First-principles data

DFT-LDA gives trigonal ordered In0.5Ga0.5N (P3m1) (-1% biaxial strain in the (10-10) plane) an energy relative to the unstrained cell of 2.618 meV/atom and a mean in-plane stress, positive in tension of -3.129 GPa. GGA-PBEsol predicts that monoclinic Ni3PtGeSi3 (Pm) (+2% uniaxial strain along [100]) has a density of states within about 0.2 eV of the Fermi level of 0.310 states/eV per atom, an energy relative to the unstrained cell of 2.196 meV/atom and a uniaxial stress, positive in tension of 2.553 GPa. HSE predicts that Bi2Sb2Se3Te3 (Pm) (-0.5% biaxial strain in the (001) plane) has a computed smallest direct gap of 0.470 eV. r²SCAN predicts that tetragonal ordered Mo0.5W0.5O3 (P4mm) (+1.5% biaxial strain in the (001) plane) has a mean in-plane stress, positive in tension of 6.557 GPa. r²SCAN predicts that monoclinic ordered Sn0.5Ge0.5Te (C2/m) (+1.5% biaxial strain in the (100) plane, other dimensions held) has a mean distance to the nearest neighbour of 2.991 Å, a shortest distance from Sn to its first shell of neighbours of 3.017 Å and a longest distance from Sn to its first shell of neighbours of 3.352 Å. GGA-PBE gives monoclinic Sr2CP2Cl2 (C2/m) (-1% biaxial strain in the (001) plane) (remark: without LO-TO splitting) a highest zone-center phonon frequency of 1281 cm-1. GGA-PBE predicts that cubic ordered Al0.75In0.25N (P-43m) (at 3 GPa) (remark: without LO-TO splitting) has a highest zone-center phonon frequency of 677 cm-1. MACE-MPA-0+D3(BJ) (machine-learned potential) predicts that rhombohedral ScInO3 (R3c) has a lowest optical phonon at the zone centre (negative if imaginary) of 139.8 cm⁻¹.